Computed values

We ran SevenNet-0 (machine-learned potential) on trigonal Sr2MgTe3 in P-3m1 (P3m1 configuration, 17% heteroatomic pairs) and found that its ΔH_f is -1.42 eV atom⁻¹.